PBE+U predicts that CsRbMnHgF6 (space group #129) (remark: doubtful) has a cell volume per atom of 18.0 Å³/atom.